First-principles data

HSE06-D3(BJ) on r2SCAN+rVV10 geometries gives a bilayer of WSSe (S-W-Se from the bottom) on MoSSe (Se-Mo-S from the bottom) in AbA AbA stacking (sites labeled bottom to top, uppercase for anions and lowercase for cations, strained to the same lattice parameter) (remark: not checked against measurements; sensitive to the layer spacing, which this method didn't relax) an energy relative to AbA BcB stacking of 128.77 meV per unit cell. HSE06-D3(BJ) on r2SCAN+rVV10 geometries gives a parallel bilayer of H-MoTe2 in AbA AbA stacking (with +4% biaxial strain applied, stacking notation starts at the bottom, capitals mark anions) (remark: not checked against measurements; sensitive to the layer spacing, which this method didn't relax) an energy relative to AbA BcB stacking of 205.90 meV per unit cell. LDA gives a bilayer of WSSe (Se-W-S from the bottom) on MoSe2 midway between AbA BcB and AbA CaC stacking (sites labeled bottom to top, uppercase for anions and lowercase for cations, strained to the same lattice parameter) (remark: not checked against measurements) an energy relative to AbA BcB stacking of 16.78 meV per unit cell, an interlayer spacing between the facing atomic planes of 3.234 Å and an electrostatic potential step (vacuum above minus below) of -652.5 mV. HSE06-D3(BJ) on r2SCAN+rVV10 geometries predicts that a bilayer of WSSe (Se-W-S from the bottom) on WSSe (S-W-Se from the bottom) in AbA AbA stacking (sites labeled bottom to top, uppercase for anions and lowercase for cations) (remark: not checked against measurements; sensitive to the layer spacing, which this method didn't relax) has an energy relative to AbA BcB stacking of 126.21 meV per unit cell. r2SCAN+rVV10 predicts that an AbA AbA-stacked WSe₂ bilayer at 0° twist (with -1% biaxial strain applied, stacking notation starts at the bottom, capitals mark anions) (remark: not checked against measurements) has an energy relative to AbA BcB stacking of 66.57 meV per unit cell and an interlayer spacing between the facing atomic planes of 3.872 Å. HSE06-D3(BJ) on r2SCAN+rVV10 geometries predicts that a bilayer of H-MoSTe (S-Mo-Te from the bottom) on WSe2 midway between AbA BcB and AbA CaC stacking (sites labeled bottom to top, uppercase for anions and lowercase for cations, strained to the same lattice parameter) (remark: not checked against measurements; sensitive to the layer spacing, which this method didn't relax) has an energy relative to AbA BcB stacking of 37.08 meV per unit cell. optB86b-vdW gives a bilayer of H-WSTe (Te-W-S from the bottom) on WSe2 in AbA AbA stacking (sites labeled bottom to top, uppercase for anions and lowercase for cations, strained to the same lattice parameter) (remark: not checked against measurements; sensitive to the choice of valence shells) an energy relative to AbA BcB stacking of 64.72 meV per unit cell and an interlayer spacing between the facing atomic planes of 3.967 Å. optB86b-vdW predicts that a parallel bilayer of WS2 midway between AbA BcB and AbA CaC stacking (at +2% biaxial strain, sites lettered from the bottom, anions in capitals) (remark: not checked against measurements; sensitive to the choice of valence shells) has an energy relative to AbA BcB stacking of 15.76 meV per unit cell and an interlayer spacing between the facing atomic planes of 3.161 Å. rev-vdW-DF2 gives a 0°-aligned MoSe₂ homobilayer with a lateral offset midway between those of AbA BcB and AbA CaC stacking (sites labeled bottom to top, uppercase for anions and lowercase for cations) (remark: not checked against measurements; sensitive to the choice of valence shells) an energy relative to AbA BcB stacking of 17.40 meV per unit cell and an interlayer spacing between the facing atomic planes of 3.276 Å. LDA gives a bilayer of MoSSe (S-Mo-Se from the bottom) on MoSSe (Se-Mo-S from the bottom) midway between AbA BcB and AbA CaC stacking (sites labeled bottom to top, uppercase for anions and lowercase for cations) (remark: not checked against measurements) an energy relative to AbA BcB stacking of 21.28 meV per unit cell and an interlayer spacing between the facing atomic planes of 2.988 Å.